1. the asymmetric 68° grain boundary (-2 1 1 3)/(-2 1 1 -8) in hcp Ru: r2SCAN meta-GGA radius of the largest empty sphere, measured to the nearest nucleus 2.21 Å
2. underdense amorphous InGaZnO4 of density 5.53 g/cm³, O atom (bonded to 1 In, 1 Ga and 1 Zn; to 2 In, 1 Ga and 1 Zn without the defect; 1.72 Å from the defect) at an O vacancy (charge +2; the missing O was bonded to 2 Ga and 1 Zn; nearest metals Ga at 1.8 Å, Zn at 2.0 Å, Ga at 2.1 Å, Ga at 3.3 Å and Ga at 3.7 Å): HSE06 on r²SCAN geometries (remark: such values missed their lab check; a learned potential made the glass) ¹⁷O quadrupolar coupling constant C_Q 5.60 MHz
3. amorphous indium-zinc oxide (1:2 In:Zn), Zn atom (neighbours O at 1.88, 1.98 and 2.01 Å; H at 1.68 Å; nearest metal Zn at 2.88 Å; 1.68 Å from the defect) at an O vacancy holding two H (charge 0; as two H on metals; the missing O was bonded to 4 In; nearest metals In at 2.3 Å, In at 2.6 Å, In at 2.6 Å, In at 2.8 Å and Zn at 3.0 Å): r²SCAN ΔSCF (remark: not checked against measurements; a learned potential made the glass) zinc 2p core-level binding energy minus its mean value in the film without defects 0.03 eV
4. Co(0001) (clean surface), reaction [C4H9S]* + Ru(tmm)(CO)3 → [C4H9S]Ru(tmm)(CO)2* + CO (Ru(tmm)(CO)3 = tricarbonyl(trimethylenemethane)ruthenium) at a full inhibitor layer of butanethiol (bound by BuSH → C4H9S* + ½ H2; 6.1 per nm²), supercell area 1.47 nm², p_gas = 10 Pa: transition-state theory on optB88-vdW//r²SCAN+rVV10 (remark: not checked against measurements; from a constrained structure, not a true saddle; the final products' energy is unknown; with estimated vibrations) lg(r_net / s⁻¹) per site, competing pathways excluded, T = 150 °C -87.6, lg(r_net / s⁻¹) per site, competing pathways excluded, T = 250 °C -71.1, lg(r_net / s⁻¹) per site, competing pathways excluded, T = 350 °C -59.9
5. Nb-site Mo at the (11-20) 180° domain boundary in R3c LiNbO3, Y-type wall, q = +1, defect at (0.5, 0.5, 0.5) in the rhombohedral cell of the paraelectric parent, 82 Å² of wall per defect: HSE06 on r²SCAN+rVV10 geometries (remark: not checked against measurements; uncorrected for its images' field, which can attract the wall) defect binding energy at the domain wall, where positive values favor binding 0.030 eV, magnitude of the defect energy difference between the two domains 0.002 eV
6. [Si(C6H6O7)(OH)3]- (solvent: water), trigonal bipyramidal, singlet, ligand bound by 1 alcohol O and 1 carboxyl O, protonated at carboxyl O ×2; ligand, in any protonation state: citrate: ωB97M-V/SMD//B3LYP-D4 with 12 explicit outer waters total charge on the outer waters from IAO population analysis -0.11 e
7. (30-32) twin boundary of MoP with the WC structure: PBEsol + Landauer transport (remark: the same calculation in r2SCAN missed its lab check on pure metals' clean boundaries; its magnetic state is unsure) AR_↑ 4.93 fΩ m², specific resistance for spin-down electrons 4.93 fΩ m²
8. native oxide of tungsten, modeled as amorphous WO3 with 4.1 OH per nm², reaction O-H* + Ru(tmm)(CO)3 → O-Ru(CO)3(tmm·H)* (Ru(tmm)(CO)3 = tricarbonyl(trimethylenemethane)ruthenium) at a full inhibitor layer of trimethoxy(propyl)silane (bound by Si(nPr)(OMe)3 + H* → SiC5H13O2* + CH4O; 2.0 per nm²), slab cell with a surface area of 1.46 nm²: r²SCAN+rVV10 (remark: not checked against measurements; a structure isn't fully relaxed; from a constrained structure, not a true saddle; one patch of a glass that a learned potential made; other bonds change too; the true top may be higher) transition-state energy relative to the separated reactants 0.87 eV, ΔE‡ (from the adsorbed state) 1.42 eV, ΔE_TS = E_TS(with inhibitor) − E_TS(without inhibitor), best site on each surface 0.65 eV
9. 4H-silicon carbide, Si_C defect, 4H polytype, charge +1, spin 1/2, on the quasi-cubic site of C, about C1 symmetry, nucleus: C with 4 Si at 1.85 to 1.90 Å, 3.18 Å from the atom with the most spin: HSE06 hybrid DFT A_iso(¹³C) 4.34 MHz, anisotropic ¹³C HFC A_aniso (A∥ = A_iso + 2A_aniso) 3.70 MHz, spin density integrated over the atom's Voronoi cell 0.031 electrons, PAW-sphere s spin population of the atom 0.001 electrons, local p-channel spin population (PAW-sphere projection) 0.019 electrons
10. TiN(111) + 1 ML O (next-layer N sites) + 1/3 ML H (on O), full inhibitor layer of trimethoxy(propyl)silane (bound by Si(nPr)(OMe)3 + H* → SiC5H13O2* + CH4O), surface cell area 1.62 nm², 1.8 molecules nm⁻²: r²SCAN+rVV10 E_vac − E_F 3.04 eV
11. alpha-quartz silica, (C_Si–F_O) defect complex, charge +1, C1 symmetry, atom: the defect's F, with 1 Si as neighbours: r2SCAN meta-GGA Einstein wavenumber ν̃_E in the stiffest direction with the remaining atoms held fixed 701 cm-1, middle principal Einstein frequency of the atom with the rest of the lattice held fixed 244 cm-1, Einstein wavenumber along the softest principal axis (all other atoms fixed) 221 cm-1
12. one W atom on free-standing pristine monolayer 1H-WSe2: RPBE on r²SCAN+rVV10 geometries (remark: the same calculation in r2SCAN+rVV10 missed its lab check) penetration transition-state energy vs. free atom -0.23 eV
13. TiO2 (anatase, 8 f.u. cell, 1 C in place of Ti), stress-free, space group P1, the ideal anatase cell's axes a ≤ b, single domain at 0 K and fixed strain: r²SCAN+rVV10 with PBEsol's Born charges and ε∞ (remark: this method missed its lab check; the cell is polar, so this may be a frozen ferroelectric's response) relative permittivity ε_r in the b direction from the D–E chord between ±1 MV/cm 41.1, induced polarisation along the b axis at 1 MV/cm, in the stiffer sense 3.39 μC cm⁻², stored energy density U under an electric field of 1 MV/cm in the less polarizable sense along b 1.66 J/cm³, field-induced polarization at 1 MV/cm along b in the softer sense 3.71 μC cm⁻², b-axis energy storage density (ESD) at 1 MV/cm in the softer sense 1.88 J/cm³
14. Cu at the Σ7 (321) symmetric tilt boundary with a [-111] tilt axis in bcc molybdenum, substitutional at Mo site, 2.69 solute atoms/nm²: PBEsol + Landauer transport (remark: the same calculation in r2SCAN missed its lab check on pure metals' clean boundaries; may not be converged) solute-induced increase in specific grain boundary resistance 0.188 fΩ m², resistance–area product (RA) 0.927 fΩ m², mean electron reflection probability 53.3 %, area-normalised Landauer conductance, G/A 0.5750 ×10¹⁵ S/m²
15. non-crystalline In–Ga–Zn oxide with [In]:[Ga]:[Zn] = 2:2:1, O atom (of a hydroxyl; neighbours Ga at 1.94 Å (which has 4 O), In at 2.23 Å (6 O), In at 2.36 Å (6 O); H at 0.984 Å; 0.98 Å from the defect) at interstitial H (charge -1; as a hydroxyl; nearest metals Ga at 2.6 Å, In at 2.6 Å, Ga at 2.6 Å, In at 2.7 Å and Ga at 3.1 Å): r2SCAN meta-GGA (remark: not checked against measurements; a learned potential made the glass; it may ionize in a larger cell; metals trap two of the electrons, and in HSE06 such forms are almost never as stable as charge +1; without the cell's charged background, about 0.2 eV higher per unit of positive charge; with the core hole its sign may differ) initial-state chemical shift of the O 1s binding energy from its mean in the defect-free film 1.58 eV, defect-induced initial-state shift in the O 1s binding energy of the same atom 1.81 eV
16. C2H5 on the Si-terminated (111) surface of NiSi2: optB88-vdW//rev-vdW-DF2 (remark: the same calculation in rev-vdW-DF2 missed its lab check) energy of formation from CH4(g) and H2(g) 0.32 eV
17. diffusion of the interstitial C along the Σ5 (310)[001] symmetric tilt grain boundary in CsCl-type RuAl: r2SCAN meta-GGA (remark: not checked against measurements) energy barrier to migration along [001] 0.52 eV, energy barrier to migration along [1-30] 2.20 eV, lowest-direction migration energy relative to bulk -1.20 eV, migration barrier in the easiest direction minus the bulk's, plus the segregation energy -2.02 eV
18. Cu2O(100) slab with 5.6 bridge-bonded OH per nm² (native Cu oxide model), reaction [C2H5O]* + MoCl5 → Cl* + [C2H5O]MoCl4 at a full inhibitor layer of ethanol (bound by EtOH + OH* → C2H5O* + H2O; 5.6 per nm²), less one molecule per cell,, supercell area 1.43 nm², p_gas = 10 Pa: transition-state theory on optB88-vdW//r²SCAN+rVV10 (remark: not checked against measurements; from a constrained structure, not a true saddle; in the adsorbed product the ligand only bridges to the surface; other bonds change too; with estimated vibrations) lg(r_net / s⁻¹) per site, competing pathways excluded, T = 250 °C 4.1, lg(r_net / s⁻¹) per site, competing pathways excluded, T = 400 °C 4.1, lg(r_net / s⁻¹) per site, competing pathways excluded, T = 550 °C 3.8
19. polar o-phase (Pca21) HfO2 (110) film with 8 layers of metal ions and vacuum on both sides, polar axis: c, adsorbed NH3: 1 per face, cell area: 36 Å²: r²SCAN+rVV10 (remark: not checked against measurements) Δd_1,2/d_bulk (cation layers counted from the surface, average of both surfaces) -8.1 %, Δd_2,3/d_bulk (cation layers counted from the surface, average of both surfaces) 3.5 %, Δd_3,4/d_bulk (cation layers counted from the surface, average of both surfaces) -2.2 %, Δd_4,5/d_bulk (cation layers counted from the surface, average of both surfaces) 1.1 %
20. bare Cu(111) slab, C atom (bonded to 3 H and Si; one of 3 alike) of intact adsorbed SiMe3(OMe), areal coverage of 1.14 per square nanometer: PBEsol ΔSCF on r²SCAN+rVV10 geometries (remark: not checked against measurements; the hole is probably overscreened in this small cell) core-level C 1s binding-energy shift (relative to C bonded to 3 H and Si in gaseous SiMe3(OMe), after adding the adsorbate-free surface's work function) -0.92 eV
21. first transition state in the aqueous cleavage of the Si-Si bond of SiH(GeH3)(SiH3)-SiH3 (a cluster model of SiGe) by HF, 3 further explicit waters, etchant at 1 mol/L, associative path; at this point: Si-F forms and 2 H transfers: ωB97M-V/SMD//B3LYP-D4 Wiberg index of the scissile Si–Si bond to the leaving group 0.98, charge of the central Si in Knizia's intrinsic atomic orbital scheme 0.39 e, partial charge on the leaving silicon from intrinsic atomic orbital analysis 0.35 e, WBI(Si–F, forming) 0.27
22. Si(110) whose top-layer Si atoms each carry one F, etch step (*Si)(*SiF)2SiF + F(g) → (*SiF)2SiF2 + *Si• (F• breaking the Si-Si back bond), A = 1.25 nm² per surface cell: RPBE//r²SCAN+rVV10 (remark: not checked against measurements) E(product) − E(separated reactants) -3.21 eV
23. missing O atom with S added, near the boundary of amorphous HfO2 on amorphous InGa3Zn2O8, at a depth of 0.2 Å in amorphous HfO2 from interface 1: HSE06 hybrid DFT (remark: one site in one model; includes a wider rearrangement of the stack; a lower structure may be missing; not checked against measurements) passivation reaction energy (negative if exothermic) exchanging atoms with orthorhombic S8 (Fermi level at mid-gap of amorphous InGa3Zn2O8) -1.83 eV, ΔE_rxn for passivation from H2S releasing H2 (exothermic negative), at mid-gap E_F of amorphous InGa3Zn2O8 -1.41 eV
24. a shorted capacitor of tetragonal (P4mm) BaTiO3 (001) between RuO2-ended SrRuO3(001) electrodes, 17 cation planes thick, ending in BaO, cubic perovskite SrRuO3 strained to fit the film, abrupt single-domain model, with La in place of all the outermost cations at its top interface, polarized away from the top interface, reached by spontaneous reversal from the opposite polarity: r²SCAN+rVV10 (remark: not checked against measurements; a band edge is near the Fermi level in r2SCAN+rVV10, so carriers may spill into the film) zero-field P_⊥ of the film-center structure 31.9 μC cm⁻²
25. gaseous Sb(CF3)3⁺, doublet, cation of: tris(trifluoromethyl)antimony: ωB97X-D3(BJ) Sb–C distance (center to ligand) 2.228 Å, smallest carbon–antimony–carbon angle 104 degrees, largest ∠C–Sb–C 105 degrees
26. tetragonal AsGaPd5 (No. 123), cell and coordinates from the r²SCAN meta-GGA: r²SCAN + Boltzmann transport with a constant mean free path (remark: this method missed its lab check; the bands' parts of the mean Hall coefficient nearly cancel, so unequal scattering could change even its sign) effective carrier density derived from the magnitude of the averaged Hall coefficient at 295 K 3.52 ×10²² cm⁻³, Hall mobility at 295 K normalized to a 1 nm mean free path 0.475 cm2/V·s
27. non-crystalline In–Ga–Zn oxide with [In]:[Ga]:[Zn] = 2:3:1, In atom (bonded to 5 O; 2.94 Å from the defect) at interstitial H (charge +1; as a hydroxyl; nearest metals Ga at 2.4 Å, In at 2.6 Å, In at 2.9 Å, Zn at 3.0 Å and Ga at 3.1 Å): LAK on r²SCAN geometries (remark: such values missed their lab check, which had only other elements; a learned potential made the glass; includes a lasting rearrangement of the glass) QCC C_Q for In-115 231 MHz
28. gas-phase reaction AsHMe2 → AsMe2 + H: a collision-limit estimate on CCSD(T)//PBE0-D3(BJ) (remark: not checked against measurements) upper limit of log10 k∞ (k∞ in s⁻¹) at 200 °C -16.9, upper limit of log10 k∞ (k∞ in s⁻¹) at 300 °C -11.1, upper limit of log10 k∞ (k∞ in s⁻¹) at 400 °C -6.9
29. the reaction MoO2* → MoO* + O* on Mo/Si-terminated tetragonal MoSi2(110): r²SCAN+rVV10//rev-vdW-DF2 (remark: the same calculation in rev-vdW-DF2 missed its lab check) forward activation barrier from the adsorbed reactant 1.49 eV
30. TiO2:Zn (anatase, 1 Zn_Ti and 1 Zn_int in 8 formula units), most favorable arrangement found, P1 symmetry, no external stress, a ≤ b in the ideal anatase frame: DFT (PBEsol) (remark: the same calculation in r2SCAN+rVV10 missed its lab check; the cell is polar, so this may be a frozen ferroelectric's response) soft-mode frequency (E ∥ a) 139 cm-1, soft-mode wavenumber along b 189 cm-1, frequency of the c-polarised soft phonon 250 cm-1, relative contribution of the soft mode to the lattice dielectric constant along a 0.10, fraction of the b-axis ionic permittivity due to the soft mode 0.10, Δε_soft/ε_ion along c 0.11
31. dissociation step Al(CH3CH(CH2)CH3)Cl_ads → Al(CH3CH(CH2)CH3)_ads + Cl_ads at the Al/Sc-terminated (111) face of Al3Sc: RPBE//rev-vdW-DF2 (remark: this method puts whole depositions too far uphill) reaction energy for separately adsorbed reactants and products 0.06 eV
32. gas-phase dissociation MoEtCl⁺ → MoEt + Cl⁺: ωB97M-V//ωB97X-D3(BJ) (remark: not checked against measurements) reaction energy for dissociation at 0 K 9.85 eV